Calculated properties

* TiAu4Zn3 (P4/mmm): r2SCAN N(E) within ~0.4 eV of EF 0.474 states/eV per atom
* Sr2Pt4AlSi3 (C222), Ba_Sr defect, 1 out of 6: r2SCAN N(E) within ~0.4 eV of EF 0.506 states/eV per atom